{"compound": "Sn₄TiS₅Se₅", "system": "neutral antisite sulfur on the selenium sublattice (S_Se) (site 5 of 5) in a sheet, 30-atom supercell", "method": "LDA", "remark": "doubtful", "VBM depth below vacuum [eV]": 6.25}
{"compound": "Pb4SnS4Se", "space_group": "C2/m", "system": "neutral H interstitial, 30-atom cell, from the pure elements", "method": "HSE06", "remark": "doubtful: it includes the strain energy of another functional's geometry", "E_form [eV]": 1.44}
{"compound": "HfBe₂", "space_group": "P6/mmm", "system": "(112̄0) surface plane, 7.5-Å-thick slab", "method": "r²SCAN", "average nearest-neighbour interatomic distance [angstrom]": 2.322, "z_max − z_min of the slab's atomic positions [angstrom]": 5.584, "shortest nearest-neighbor distance [angstrom]": 2.151}
{"compound": "Ga₅Sc₇Ge₆O₃₀", "space_group": "P1", "method": "r²SCAN", "Debye temperature from elastic constants [K]": 553.4}
{"compound": "Pb₆SSe₂Te₃", "space_group": "P3m1", "method": "HLE17", "computed widest band gap in the vicinity of the Fermi level [eV]": 1.084, "computed E_gap (HOMO-LUMO) [eV]": 1.084}
{"compound": "Ir₅WTi₆", "space_group": "Cmmm", "method": "SOGGA", "density of states within about 0.4 eV of the Fermi energy [states/eV per atom]": 0.857}
{"compound": "Pd5Au2Cu", "space_group": "I4/mmm", "system": "Ag substituting for Pd (next to 4 Au and 8 Pd), 1 in 20", "method": "r2SCAN+SOC", "density of states within about 0.4 eV of the Fermi energy [states/eV per atom]": 0.900}
{"compound": "Cu₂BaS₂", "space_group": "I4/mmm", "system": "substitutional lanthanum impurity at the barium site (La_Ba), 1 of 5 replaced", "method": "WC", "computed E_gap (HOMO-LUMO) [eV]": 0.000}
{"compound": "ZnCoMn₂", "space_group": "F4̄3m", "method": "OFR2", "density of states within about 0.2 eV of the Fermi energy [states/eV per atom]": 0.605, "average v_F [10⁵ m/s]": 1.680, "spin polarization near E_F [%]": 45.40, "maximum site-projected spin moment [μB]": 3.254}
{"compound": "Ga₈Co₄Mg₄CaSr₂Ba", "space_group": "I4/mmm", "method": "r²SCAN", "calculated density [g cm⁻³]": 5.032, "average nearest-neighbour interatomic distance [angstrom]": 2.525, "lattice parameter along the a axis [angstrom]": 6.553, "length of lattice vector c [angstrom]": 19.11, "average bond length from Ba to its 12 closest atoms [angstrom]": 3.441, "average bond length from Ca to its 12 closest atoms [angstrom]": 3.202}
{"compound": "BeGeSb₂", "space_group": "I4̄2d", "system": "(110) surface plane, 8.2-Å-thick slab", "method": "HISS", "remark": "doubtful: it includes the strain energy of another functional's geometry", "surface formation energy [J/m2]": 0.83}
{"compound": "ZnRh₃La₂Si₄", "space_group": "P4̄m2", "system": "neutral antisite zinc on the silicon sublattice (Zn_Si) (site 1 of 3), relative to the pure elements, supercell of 40 atoms", "method": "SevenNet-0 (machine-learned potential)", "E_form [eV]": 0.98}
{"compound": "Sn₆AuPd₈", "space_group": "R3̄", "system": "neutral palladium vacancy (V_Pd) (8-fold site), 30-atom supercell", "method": "HSE06", "density of states within about 0.4 eV of the Fermi energy [states/eV per atom]": 0.335}
{"compound": "Pd₅Fe₄", "space_group": "I4/mmm", "method": "PET-OMat-S (machine-learned potential)", "lowest zone-centre optic mode frequency (negative when imaginary) [cm-1]": 85.01}
{"compound": "InIr₄Sr₂Ge₃", "space_group": "C222", "system": "substitutional silicon impurity at the germanium site (Si_Ge) (4-fold site), 1 of 9 replaced", "method": "LDA", "density of states within about 0.4 eV of the Fermi energy [states/eV per atom]": 0.443}
{"compound": "In₂LaCsBr₆", "space_group": "R3", "system": "neutral cesium self-interstitial (Csᵢ), 30-atom supercell", "method": "r²SCAN", "computed widest band gap in the vicinity of the Fermi level [eV]": 2.105, "computed E_gap (HOMO-LUMO) [eV]": 0.606}
{"compound": "AlNi₄PdP", "space_group": "P4/mmm", "system": "substitutional germanium impurity at the aluminum site (Ge_Al), 1 of 4 replaced", "method": "rMS-RPBEl", "density of states within about 0.4 eV of the Fermi energy [states/eV per atom]": 0.337}
{"compound": "Zn₂NbHf", "space_group": "P4/mmm", "system": "substitutional scandium impurity at the hafnium site (Sc_Hf), 1 of 8 replaced", "method": "r2SCAN+SOC", "remark": "doubtful: it includes the strain energy of another functional's geometry", "energy of substitution [eV]": -0.04}
{"compound": "Ba2LaTaO6", "space_group": "R-3", "system": "Ca substituting for Ta, 1 in 4", "method": "rSCAN", "remark": "doubtful: it includes the strain energy of another functional's geometry", "energy of substitution [eV]": 9.03}
{"compound": "BiCd₂Ag₃O₆", "space_group": "C2/m", "method": "GGA-PBEsol", "Debye temperature from elastic constants [K]": 227.3}
{"compound": "Al₂Ga₄Ca₃", "space_group": "C2/m", "system": "neutral antisite aluminum on the calcium sublattice (Al_Ca) (12-fold site), 27-atom supercell", "method": "r²SCAN", "average nearest-neighbor outward relaxation at the defect site [angstrom]": 0.010, "maximum atomic displacement in the host lattice [angstrom]": 0.307}
{"compound": "MoTaS₂Se₂", "space_group": "P2/m", "system": "freestanding sheet, 2-layer slab", "method": "rVV10", "cleaving energy [J/m2]": 0.49}
{"compound": "ZrSeTe", "space_group": "C2/m", "system": "freestanding sheet, 2-layer slab", "method": "r²SCAN", "VBM depth below vacuum [eV]": 5.11}
{"compound": "CdInAsS", "space_group": "R3m", "method": "r²SCAN", "harmonic mean of the directional hole effective masses [m0]": 0.121}
{"compound": "CoRuMgSi", "space_group": "F4̄3m", "system": "(110) surface plane, 10.3-Å-thick slab", "method": "BEEF-vdW", "computed band-gap energy [eV]": 0.00}
{"compound": "ordered YTe₀.₅Se₀.₅", "space_group": "P6₃/mmc", "system": "substitutional sulfur impurity at the selenium site (S_Se), 1 of 8 replaced", "method": "rev-vdW-DF2", "density of states within about 0.4 eV of the Fermi energy [states/eV per atom]": 0.360}
{"compound": "6H-FeBaO₃", "space_group": "P6₃/mmc", "system": "substitutional bromine impurity at the iron site (Br_Fe) (site 2 of 2), 1 of 6 replaced", "method": "GGA-PBEsol", "remark": "doubtful", "energy of substitution [eV]": 5.62}
{"compound": "Au₃Ni", "space_group": "P4/mmm", "system": "substitutional silver impurity at the gold site (Ag_Au) (next to 12 Au), 1 of 24 replaced", "method": "vdW-DF-C09", "remark": "doubtful: it includes the strain energy of another functional's geometry", "energy of substitution [eV]": -0.14}
{"compound": "Al₈MoTaTi₂", "space_group": "Pmm2", "system": "substitutional zinc impurity at the aluminum site (Zn_Al) (site 3 of 8), 1 of 16 replaced", "method": "r²SCAN", "remark": "doubtful: it includes the strain energy of another functional's geometry", "energy of substitution [eV]": 0.33}
{"compound": "monoclinic InVO4", "space_group": "C2/m", "system": "Nb substituting for In (site 1 of 2), 25% Nb", "method": "LDA", "total spin moment per cell [μB]": 2, "maximum site-projected spin moment [μB]": 0.701}
{"compound": "Ni₂IrSb₆", "space_group": "P3̄1m", "system": "(112̄0) surface plane, 9.9-Å-thick slab", "method": "GGA-PBEsol", "E_vac − E_F [eV]": 4.63}
{"compound": "Ga₄Sc₂La", "space_group": "Immm", "system": "(100) surface plane, 10.2-Å-thick slab", "method": "HSE06", "E_vac − E_F [eV]": 3.77}